First-principles data

We ran r2SCAN+rVV10 on the reaction O-H* + Hf(OtBu)4 → O-Hf(OtBu)3* + tBuOH (Hf(OtBu)4 = tetrakis(tert-butoxo)hafnium) on OH-terminated 4H-SiC(0001) (one OH per surface Si atom) (cell footprint 1.80 nm²) (remark: not checked against measurements; on the hexagonally stacked one of this polytype's two terraces) and found that its reaction energy between isolated reactants and isolated products is -1.53 eV.